1. conversion of NH2OH and Si(SiH3)4 to Si(ONH2)(SiH3)3 and SiH4 in an aqueous medium, pure water as a continuum only, non-dissociated solutes at 1 mol/L: LC-ωPBE-D3(BJ)/SMD//B3LYP-D4 (remark: checked against only a few measurements) ΔG at 25 °C -26.8 kJ/mol
2. single interstitial Si atom in a-TaB2, initially placed in the largest voids and relaxed, averaged over sites: r²SCAN (remark: a learned potential made the glass) net atomic charge of Si at its resting site from Bader analysis 0.64 e, volume assigned to silicon at rest by Bader partitioning of the charge density 10.7 Å³, magnetic moment of Si at its equilibrium site 0 μ_B, separation of the silicon atom from its closest neighbor in the relaxed state 2.02 Å